DFT results

Calculations on a dilute Sc impurity in BaAg<sub>2</sub>Sn<sub>2</sub> [I4/mmm] with r2SCAN meta-GGA (remark: it replaces Ag) yield a heat of solution at saturation of 0.62 eV and a change of volume of 8.9 Å³ per solute atom. Calculations on a dilute In impurity in WCo<sub>3</sub> [P-6m2] with r2SCAN meta-GGA (remark: it replaces Co; Another defect let the crystal relax to a form that is 4 meV per atom lower, so the crystal may be unstable, though in a metal so small a gain may come from the sampling of k-points) yield a heat of solution at saturation of 0.03 eV and a change of volume of 10.2 Å³ per solute atom.